Simulation summary

At the rVV10 level, ScSnGeSbSe5 in P3m1 shows a crystal density of 5.296 g/cm³, a nearest-neighbor distance averaged over all atoms of 2.818 Å, an a of 4.074 Å, a lattice parameter c of 16.43 Å, a mean interatomic distance between germanium and its 6 nearest neighbouring atoms of 2.887 Å and a mean interatomic distance between tin and its 6 nearest neighbouring atoms of 3.014 Å.

At the PBE+D3(BJ) level, Cl8 Hf1 Ti1 in P1̄ shows a crystal density of 3.249 g/cm³, a nearest-neighbor distance averaged over all atoms of 2.316 Å, an a of 6.223 Å, a b of 7.306 Å, a lattice parameter c of 11.71 Å and a mean interatomic distance between titanium and its 6 nearest neighbouring atoms of 2.379 Å.

According to DFT (PBE), B4 Ni3 Os1 in Pm has a crystal density of 9.828 g/cm³, a nearest-neighbor distance averaged over all atoms of 1.981 Å, an a of 4.041 Å, a b of 3.008 Å, a lattice parameter c of 5.693 Å and an interaxial angle β in the conventional cell of 90.03 °.

According to DFT (PBE), Al1 In3 O6 in R3 has a crystal density of 6.485 g/cm³, a nearest-neighbor distance averaged over all atoms of 2.017 Å, an a of 5.392 Å, a lattice parameter c of 14.26 Å and a mean interatomic distance between indium and its 6 nearest neighbouring atoms of 2.219 Å.

At the DFT (PBEsol) level, Ga3 In1 O6 in P1 shows a crystal density of 6.021 g/cm³, a nearest-neighbor distance averaged over all atoms of 1.880 Å and a mean interatomic distance between indium and its 4 nearest neighbouring atoms of 2.139 Å.

According to DFT (PBEsol), Al1 In1 N6 Sr6 in P6̄ has a crystal density of 4.579 g/cm³, a nearest-neighbor distance averaged over all atoms of 2.229 Å, an a of 7.663 Å, a lattice parameter c of 5.359 Å, a mean interatomic distance between aluminum and its 3 nearest neighbouring atoms of 1.861 Å and a mean interatomic distance between indium and its 3 nearest neighbouring atoms of 2.101 Å.

According to rVV10, MgSn2GeO4 in Pm has a crystal density of 4.715 g/cm³, a nearest-neighbor distance averaged over all atoms of 2.067 Å, an a of 5.939 Å, a b of 3.984 Å, a lattice parameter c of 6.136 Å and an interaxial angle β in the conventional cell of 104.9 °.

According to DFT (PBE), Co2Ni2Cu3Pd in Pmm2 has a crystal density of 9.289 g/cm³, a nearest-neighbor distance averaged over all atoms of 2.496 Å, an a of 2.579 Å, a b of 3.559 Å, a lattice parameter c of 10.37 Å and a mean interatomic distance between copper and its 12 nearest neighbouring atoms of 2.560 Å.

According to DFT (PBEsol), In5GaBAlP8 in Pm has a crystal density of 4.369 g/cm³, a nearest-neighbor distance averaged over all atoms of 2.330 Å, an a of 7.929 Å, a b of 3.954 Å, a lattice parameter c of 11.27 Å and an interaxial angle β in the conventional cell of 90.40 °.

According to DFT (PBEsol), Al2 Ga1 In1 S6 in R3 has a crystal density of 3.890 g/cm³, a nearest-neighbor distance averaged over all atoms of 2.401 Å, an a of 6.184 Å, a lattice parameter c of 16.66 Å, a mean interatomic distance between gallium and its 6 nearest neighbouring atoms of 2.456 Å and a mean interatomic distance between indium and its 6 nearest neighbouring atoms of 2.603 Å.

According to DFT (PBEsol), zincblende SiGe has a crystal density of 3.933 g/cm³, a nearest-neighbor distance averaged over all atoms of 2.399 Å, a mean interatomic distance between silicon and its 4 nearest neighbouring atoms of 2.399 Å and a mean interatomic distance between germanium and its 4 nearest neighbouring atoms of 2.399 Å.

According to DFT (PBE), Cs3RbCl2Br2 in I4/mmm has a crystal density of 3.246 g/cm³, a nearest-neighbor distance averaged over all atoms of 3.529 Å, an a of 7.138 Å, a lattice parameter c of 14.36 Å, a mean interatomic distance between cesium and its 6 nearest neighbouring atoms of 3.591 Å and a mean interatomic distance between rubidium and its 6 nearest neighbouring atoms of 3.533 Å.